Crystal, Symmetry, System, Method, Average distance between the defect S atom and 3 neighboring Si atoms [Å], Total spin moment m_spin [μB]
4H-SiC, P63mc, "S on C's site next to Ti on Si's site, 4H polytype, charge +2, C3v symmetry", r²SCAN, 2.183, 0